Calculated properties

Crystal; Symmetry; Functional; Result
TlPb2MnCl8; P2/m; r2SCAN+U+rVV10; ΔHf -1.25 eV/atom
Mo6AlSn; Pm-3; r2SCAN; "avg. Bader vol. (Mo) 16.8 Å³; avg. Bader vol. (Al) 8.9 Å³; avg. Bader vol. (Sn) 17.5 Å³"
La4Pt2Au5; P2/m; r2SCAN; "⟨q_Bader⟩(La) 1.64 e; ⟨q_Bader⟩(Pt) -1.16 e; ⟨q_Bader⟩(Au) -0.85 e"
V4Ru5Cu; P4/mmm; r2SCAN; "⟨q_Bader⟩(V) 1.15 e; ⟨q_Bader⟩(Ru) -0.91 e; ⟨q_Bader⟩(Cu) -0.03 e"
Sr2PdZn2P3; P63/mmc; r2SCAN; volume per atom 21.1 Å³/atom
Cs3PbU3Se8; R-3m; r2SCAN+rVV10; net magnetic moment μ 0.47 μ_B/atom
HgZnNi2F8; Cmmm; r2SCAN+U; volume per atom 12.5 Å³/atom
Na2PbBr4; Cmmm; r2SCAN+rVV10; "calculated smallest valence-to-conduction band separation at the same k-point 3.74 eV; calculated band gap including spin-orbit coupling 3.06 eV"
Ni5Cu2Zn; I4/mmm; r2SCAN; volume per atom 10.9 Å³/atom
Ca2CuZn3; Fmmm; r2SCAN; volume per atom 21.1 Å³/atom
Rb2CuHgF6; I4/mmm; r2SCAN shifted to the HSE06 gap; "static index of refraction (electronic only) 1.61; high-frequency dielectric constant 2.60; index of refraction at 589 nm 1.64; long-wavelength birefringence 0.065; 589 nm birefringence 0.085; Abbe number Vd 22"
LiCaCoF6; C2/c; r2SCAN+U; ΔHf -3.09 eV/atom